Simulation summary

Formula	Symmetry	Case	Theory	Remark	Result
dititanium nitride (Ti2N)	P4_2/mnm	I at an interstitial site, most stable site, I next to 8 Ti and 3 N, host Ti/N displaced off the lattice sites, I taken from HI with release of H2	RPBE on rescaled r2SCAN geometries	not checked against measurements; the lowest interstitial has a host atom off its site, which may take a high barrier to reach; in the undisturbed crystal it would dissolve less, bind to vacancies more strongly and perhaps move faster; the small cell strains the interstitial, raising its energy	dissolution energy neglecting zero-point vibrations 7.00 eV; solution energy with zero-point vibrational energy (ZPVE) evaluated at the r2SCAN level 7.03 eV
ruthenium cluster (n = 5) on a bare GaN(10-10) substrate	-	most stable configuration found, no reaction with the surface	rev-vdW-DF2	the same calculation in r2SCAN+rVV10 missed its lab check; the intact adatom is only metastable; a larger cell may hold a lower, longer shape	average adatom–adatom binding energy per atom of the cluster, isolated-adatom reference (positive = attractive) 1.79 eV; detachment energy of one atom to an isolated adatom 2.53 eV
the reaction SiH3CH3* → SiH2CH3* + H* on Si-terminated MnP-type RhSi(011) (axes b < a < c) precovered with 8.8 Cl per nm²	-	1.58 nm² cell	rev-vdW-DF2	this method missed its lab check on clean surfaces' barriers; it binds differently on the clean surface	ΔE_a,app (covered − clean), with gas-phase reference states 0.19 eV
In on Al's site near the interface of amorphous Al2O3 on amorphous InGa3Zn2O8	-	2.3 Å into the amorphous Al2O3 from interface 2, at a site bonded to 4 O	HISS	one site in one model; a metastable level in HSE06; involves a charge at which the stack's own anions bond to each other; the same calculation in HSE06 missed its lab check	thermodynamic transition level ε(+2/+1) relative to the valence band maximum of amorphous InGa3Zn2O8 1.87 eV